Simulation summary

| crystal | symmetry | theory | E_form [eV atom⁻¹] |
|---|---|---|---|
| Zr2FeNiSb2 | I-42d | r2SCAN+rVV10 | -0.7 |
| RaNbO3 | Pm-3m | r2SCAN+rVV10 | -3.1 |
| Zn29GeTe24S6 | C2 | HSEsol | -0.6 |
| Be2TeSe | I-42d | r2SCAN+rVV10 | -0.7 |
| Cu2ZnSnSe2S2 | Fmm2 | DFT (r2SCAN) | -0.5 |
| CaWMo2S4 | P-1 | r2SCAN+rVV10 | -1.1 |
| Ni2BeSi2 | P4/mmm | DFT (r2SCAN) | -0.4 |
| Bi2Mg14Th2O21 | C2/m | r2SCAN+U | -3.0 |